With r2SCAN+rVV10, we obtain for rhombohedral Ge3S5Se [No. 146] a hole eff. mass (directional harmonic avg.) of 0.479 m_0.

Calculations on tetragonal Na2HgS2 [No. 139] with HSE06 yield a cell volume per atom of 26.3 Å³ per atom.